First-principles data

Crystal  Space group  Functional  Mean atomic volume [Å^3/atom]
CoTcO3  R-3  r2SCAN  10.6
MgMoF8  P2_1  r²SCAN+rVV10  13.4
TaTc3O12  Im-3m  r2SCAN  13.4
Mn5ZrO8  C222_1  r2SCAN  11.7
BiGaO2  P-1  r²SCAN+rVV10  16.7
Mg3NbO5  P-1  r2SCAN  10.8
ZnAl2SiO6  P21/c  r2SCAN  9.6
BaYNiO4  P2_1/m  r²SCAN+U  13.2